Calculated properties

- F-43m ZnSe host with sodium incorporated at 3.12% of the zinc lattice positions (6.9×10²⁰ cm⁻³), periodic array of neutral dopants, at the undoped r2SCAN lattice, no spin-orbit coupling: DFT-r2SCAN (remark: not checked against measurements) E_VBM − EF of the pure host at equal hole concentration with a homogeneous compensating background charge 0.143 eV
- InAs (F-43m) with Hg on 3.12% of the In sites (5.6×10²⁰ cm⁻³), periodic array of neutral dopants, at the undoped r2SCAN+rVV10 lattice, no spin-orbit coupling: DFT-r2SCAN (remark: not checked against measurements) E_VBM − EF of the pure host at equal hole concentration with a homogeneous compensating background charge 0.181 eV
- InAlP2 (space group P-4m2) in which Be replaces 3.12% of the Al atoms (3.4×10²⁰ cm⁻³), ordered alloy, periodic array of neutral dopants, at the undoped r2SCAN lattice, no spin-orbit coupling: DFT-r2SCAN (remark: not checked against measurements) energy of the VBM above the Fermi level for the undoped host at the same hole concentration, assuming rigid bands 0.151 eV, DOS(EF) of the pristine host under equivalent rigid-band hole doping 4.2e+21 per eV per cm³
- F-43m InP host with mercury incorporated at 3.12% of the indium lattice positions (6.1×10²⁰ cm⁻³), periodic array of neutral dopants, at the undoped r2SCAN+rVV10 lattice, no spin-orbit coupling: HSE06 on r2SCAN geometries (remark: not checked against measurements) energy of the VBM above the Fermi level for the undoped host at the same hole concentration, assuming rigid bands 0.182 eV, DOS(EF) of the pristine host under equivalent rigid-band hole doping 5.1e+21 per eV per cm³
- F-43m ZnSe host with arsenic incorporated at 3.12% of the selenium lattice positions (6.9×10²⁰ cm⁻³), periodic array of neutral dopants, at the undoped r2SCAN lattice, no spin-orbit coupling: DFT-r2SCAN (remark: not checked against measurements) Fermi level position below the valence band maximum 0.107 eV, distance of the Fermi level below the bottom of the conduction band 1.844 eV
- F-43m phase of BP with Ge-for-P substitution at 3.12% of the P positions (doping level 1.3×10²¹ cm⁻³), periodic array of neutral dopants, at the undoped r2SCAN lattice, no spin-orbit coupling: HSE06 on r2SCAN geometries (remark: not checked against measurements) E_VBM − EF of the pure host at equal hole concentration with a homogeneous compensating background charge 0.365 eV
- F-43m phase of SiGe with Zn-for-Si substitution at 6.25% of the Si positions (doping level 1.5×10²¹ cm⁻³), ordered alloy, periodic array of neutral dopants, at the undoped r2SCAN lattice, no spin-orbit coupling: DFT-r2SCAN (remark: not checked against measurements) energy of the VBM above the Fermi level for the undoped host at the same hole concentration, assuming rigid bands 0.673 eV, DOS(EF) of the pristine host under equivalent rigid-band hole doping 7.8e+21 per eV per cm³
- F-43m AlP host with beryllium incorporated at 3.12% of the aluminum lattice positions (7.6×10²⁰ cm⁻³), periodic array of neutral dopants, at the undoped r2SCAN lattice, no spin-orbit coupling: TASK on r2SCAN geometries (remark: not checked against measurements) Fermi level position below the valence band maximum 0.129 eV, distance of the Fermi level below the bottom of the conduction band 2.597 eV
- SiGe (F-43m) with V on 1.56% of the Ge sites (3.7×10²⁰ cm⁻³), ordered alloy, periodic array of neutral dopants, at the undoped r2SCAN lattice, no spin-orbit coupling: LAK on r2SCAN geometries (remark: not checked against measurements) E_VBM − EF of the pure host at equal hole concentration with a homogeneous compensating background charge 0.187 eV
- GaAlAs2 (P-4m2) with Cd on 6.25% of the Ga sites (6.8×10²⁰ cm⁻³), ordered alloy, periodic array of neutral dopants, at the undoped r2SCAN lattice, no spin-orbit coupling: HSE06 on r2SCAN geometries (remark: not checked against measurements) E_VBM − EF of the pure host at equal hole concentration with a homogeneous compensating background charge 0.200 eV
- InAlP2 (space group P-4m2) in which Zn replaces 3.12% of the In atoms (3.4×10²⁰ cm⁻³), ordered alloy, periodic array of neutral dopants, at the undoped r2SCAN lattice, no spin-orbit coupling: TASK on r2SCAN geometries (remark: not checked against measurements) Fermi level position below the valence band maximum 0.145 eV, distance of the Fermi level below the bottom of the conduction band 2.701 eV
- F-43m AlP host with zinc incorporated at 3.12% of the aluminum lattice positions (7.6×10²⁰ cm⁻³), periodic array of neutral dopants, at the undoped r2SCAN lattice, no spin-orbit coupling: LAK on r2SCAN geometries (remark: not checked against measurements) E_VBM − EF of the pure host at equal hole concentration with a homogeneous compensating background charge 0.128 eV
- MoS2 (2H polytype, P63/mmc) containing 5.8×10²⁰ P atoms per cm³ on 1.56% of its S lattice sites, bulk layered crystal, periodic array of neutral dopants, at the undoped r2SCAN+rVV10 lattice, no spin-orbit coupling: HSE06 on r2SCAN+rVV10 geometries (remark: not checked against measurements) E_VBM − EF of the pure host at equal hole concentration with a homogeneous compensating background charge 0.356 eV
- Ge (Fd-3m) with Be on 3.12% of the Ge sites (1.4×10²¹ cm⁻³), periodic array of neutral dopants, at the undoped r2SCAN lattice, no spin-orbit coupling, conduction band edge taken at L: TASK on r2SCAN geometries (remark: not checked against measurements) E_VBM − EF of the pure host at equal hole concentration with a homogeneous compensating background charge 0.791 eV
- InAlP2 (space group P-4m2) in which Cd replaces 3.12% of the Al atoms (3.4×10²⁰ cm⁻³), ordered alloy, periodic array of neutral dopants, at the undoped r2SCAN lattice, no spin-orbit coupling: DFT-r2SCAN (remark: not checked against measurements) Fermi level position below the valence band maximum 0.129 eV, distance of the Fermi level below the bottom of the conduction band 2.017 eV
- GaAlAs2 (space group P-4m2) in which Mg replaces 6.25% of the Al atoms (6.8×10²⁰ cm⁻³), ordered alloy, periodic array of neutral dopants, at the undoped r2SCAN lattice, no spin-orbit coupling: DFT-r2SCAN (remark: not checked against measurements) Fermi level position below the valence band maximum 0.174 eV, distance of the Fermi level below the bottom of the conduction band 1.595 eV
- Si3Ge (space group P-4m2) in which In replaces 3.12% of the Ge atoms (3.8×10²⁰ cm⁻³), ordered alloy, periodic array of neutral dopants, at the undoped r2SCAN lattice, no spin-orbit coupling: DFT-r2SCAN (remark: not checked against measurements) Fermi level position below the valence band maximum 0.179 eV, distance of the Fermi level below the bottom of the conduction band 0.633 eV
- F-43m phase of BP with Si-for-P substitution at 6.25% of the P positions (doping level 2.7×10²¹ cm⁻³), periodic array of neutral dopants, at the undoped r2SCAN lattice, no spin-orbit coupling: TASK on r2SCAN geometries (remark: not checked against measurements; the Fermi level is uncertain) Fermi level position below the valence band maximum 0.561 eV, distance of the Fermi level below the bottom of the conduction band 1.903 eV
- SiGe (F-43m) with Be on 3.12% of the Ge sites (7.3×10²⁰ cm⁻³), ordered alloy, periodic array of neutral dopants, at the undoped r2SCAN lattice, no spin-orbit coupling: TASK on r2SCAN geometries (remark: not checked against measurements) Fermi level position below the valence band maximum 0.474 eV, distance of the Fermi level below the bottom of the conduction band 1.474 eV
- WSe2 (2H polytype, P63/mmc) containing 3.2×10²⁰ Sb atoms per cm³ on 1% of its Se lattice sites, bulk layered crystal, periodic array of neutral dopants, at the undoped r2SCAN+rVV10 lattice, no spin-orbit coupling: r2SCAN on r2SCAN+rVV10 geometries (remark: not checked against measurements; the sampled k-points may miss some valleys) Fermi level position below the valence band maximum 0.182 eV, distance of the Fermi level below the bottom of the conduction band 1.293 eV
- 4H-SiC:Be (P63mc, [Be] = 1.3×10²¹ cm⁻³, 2.78% of Si sites), periodic array of neutral dopants, site beside 4 C (hexagonal), at the undoped r2SCAN lattice, site symmetry 3m, no spin-orbit coupling: TASK on r2SCAN geometries (remark: not checked against measurements; another form is close in energy, and other methods may prefer it) energy of the VBM above the Fermi level for the undoped host at the same hole concentration, assuming rigid bands 0.321 eV, DOS(EF) of the pristine host under equivalent rigid-band hole doping 1.3e+22 per eV per cm³